H2(ads) → 2 H(ads) on the Ru(10-15) surface with a preadsorbed dmbd coverage of 1.8 nm⁻², 1.69 nm² cell, dmbd: 2,3-dimethylbutadiene by optB88-vdW//rev-vdW-DF2 (remark: the same calculation in rev-vdW-DF2 missed its lab check on clean surfaces' barriers; no saddle was found on the path) => energy of the proposed path's top above the separately adsorbed products 0.71 eV, energy of the proposed path's top relative to the gas-phase reactant -0.48 eV